Simulation summary

* a 6-atom Pd cluster on Ru(0001), with a quarter layer of O in hcp hollows (2×2), lowest form found, unreacted with the surface: RPBE (remark: the same calculation in r2SCAN+rVV10 missed its lab check; a larger cell may hold a lower, longer shape; rests on an intact structure that is metastable against reacting with the surface) −E_form per atom of the adsorbed cluster, relative to isolated adatoms (positive = stable) 0.06 eV, adatom detachment energy (one atom, final state an isolated adatom) -0.01 eV, average energy per atom needed to remove all atoms of the cluster from the surface to vacuum as free atoms 2.69 eV, energy required to break up into separate 4- and 2-atom clusters on the surface 0.26 eV, energy required to break up into separate 3- and 3-atom clusters on the surface 0.12 eV
* the gas-phase dissociative electron attachment e⁻ + RuCl3(OH) → RuCl2(OH) + Cl⁻: ωB97M-V//ωB97X-D3(BJ) (remark: not checked against measurements; a ground state's spin is unsure) 0 K thermochemical threshold energy -1.11 eV
* gas-phase dissociative ionization e⁻ + ZnCpEt → ZnEt⁺ + Cp + 2 e⁻: PBE0-D3(BJ)//ωB97X-D3(BJ) (remark: not checked against measurements) 0 K thermochemical threshold energy 9.92 eV
* L21 AlZrNi2: DFT-PBEsol (remark: not checked against measurements; the lattice has imaginary phonons at 295 K in one or more functionals) G/A (ballistic) across (001) 0.713 ×10¹⁵ S/m², G/A (ballistic) across (110) 0.794 ×10¹⁵ S/m², G/A (ballistic) across (111) 0.863 ×10¹⁵ S/m², direction-averaged specific Sharvin conductance 0.801 ×10¹⁵ S/m²